Calculated properties

α-cristobalite SiO2(101) with 4.9 single silanols per nm², band of the O-H stretch of weakly hydrogen-bonded OH bonded to Si (one mode per cell) at the reacting site before the step Ge-O-H* + Hf(NMe2)4 → Ge-O-Hf(NMe2)3* + HNMe2 (earlier: GeCl4 binds at O-H and loses Cl as HCl, then H2O replaces the grafted group's Cl with OH, releasing HCl (three times)), 1.6 nm² cell by PBEsol (remark: not checked against measurements; rough, from few k-points) -> infrared intensity (per cell, summed over both in-plane directions) 320 km/mol
(2×1)-reconstructed Si(100) surface with each dimer atom capped by a single H, band of the antisymmetric Mo-O stretch of O bonded to Mo (one mode per cell) at the reacting site after the step Si-H* + MoO2Cl2 → Si-MoO2Cl* + HCl, in-plane cell area of 1.2 nm² by PBEsol (remark: not checked against measurements; another conformer than in r2SCAN+rVV10; the product may have lower forms) -> infrared intensity (per cell, field normal to the surface) 1.6 km/mol
β-Si3N4(0001) with 6.0 NH2 and 6.0 NH per nm², band of the N-C stretch of CH3 bonded to N (mixed with the N-C stretch of CH2 bonded to C and N; C-C stretch of CH3 bonded to C; the higher in wavenumber of 2 such; one mode per cell) at the reacting site before the step N-Hf(NH2)(NEtMe)2* + NH3 → N-Hf(NH2)2(NEtMe)* + HNEtMe (earlier: Hf(NEtMe)4 binds at N-H and loses NEtMe as HNEtMe, then NH3 replaces the grafted group's NEtMe with NH2, releasing HNEtMe), 1.5 nm² cell by r2SCAN+rVV10 (remark: not checked against measurements) -> infrared intensity (per cell, field normal to the surface) 1.4 km/mol